First-principles data

When ordered GeS₀.₂Se₀.₆Te₀.₂ in R3m (P = 1.5 GPa) is calculated with HSEsol+SOC, the calculated minimum vertical band gap is 0.524 eV.